First-principles data

Within PBEsol, PdNiGa2 (P4/mmm) is found to have a frequency of the lowest Γ-point optical mode (negative values denote imaginary frequencies) of 91.83 cm⁻¹, a basal-plane ρe-ph at 300 K of 23.24 uOhm cm, a phonon-limited electrical resistivity ρc at 300 K of 26.21 uOhm cm, an EPC constant λ of 0.846 and a mean free path le of conduction electrons at 300 K of 3.703 nm. Within PBEsol, CaMg3O2S2 (C2) is found to have a CBM effective mass of 0.28 m_e. Within MACE-MPA-0+D3(BJ) (machine-learned potential), ordered Ga0.8Al0.2P0.6As0.4 (R3m) is found to have a C44 of 35.98 GPa, a ν (Hill average) of 0.294, a Vickers hardness (empirical model) of 6.142 GPa, a polycrystalline longitudinal sound velocity of 5.697 km s⁻¹, an isotropic aggregate VS of 3.079 km s⁻¹ and an elastic-constant Debye temperature TD of 369.5 K. Within r²SCAN, Ta2O5 (Pmmn) (uniaxial [001] strain of +2%) is found to have a calculated electronic band gap of 3.10 eV. When Ta2O5 (phase not stated) is measured, the band gap is 4.0 eV (n-type). Within PBEsol, Rb2Cu2HfS4 (C222) (remark: without LO-TO splitting) is found to have an ω_max(Γ) of 382 cm⁻¹. Within r²SCAN, FePtNi10 (C2/m) is found to have an a-axis length of 7.106 Å, a cell length b of 7.098 Å, a unit cell dimension c of 5.581 Å, a theoretical density of 10.43 g/cm^3, a ⟨dNN⟩ of 2.466 Å and an angle between the a and c axes of the conventional cell of 108.6 deg. Within PET-OMAD-S (machine-learned potential), ScNi (R-3m) is found to have a G_VRH of 46.70 GPa, a modulus of elasticity (Hill average) of 122.8 GPa, a C11 of 160.4 GPa, a C12 of 85.93 GPa, a C44 of 54.33 GPa and a ν (Hill average) of 0.315. Within PET-OMAD-S (machine-learned potential), Pt4Pd5Au3 (Cm) is found to have a volume per atom of 15.2 Å³ per atom. Within PBEsol, YRhS (F-43m) is found to have a G_VRH of 27.39 GPa, a modulus of elasticity (Hill average) of 76.24 GPa, a C11 of 157.8 GPa, a C12 of 97.65 GPa, a C44 of 25.72 GPa and a ν (Hill average) of 0.392. RbCu4S3 (P4/mmm) was studied in PBEsol, where its bulk modulus B equals 52 GPa. HgZnS2 (Pna21) (-1% biaxial strain in the (001) plane) was studied in HSE06 (remark: without LO-TO splitting), where its ω_max(Γ) equals 325 cm⁻¹. Within HSE03+SOC, Sn2HfTe6 (C2/m) is found to have a calculated electronic band gap of 0.00 eV.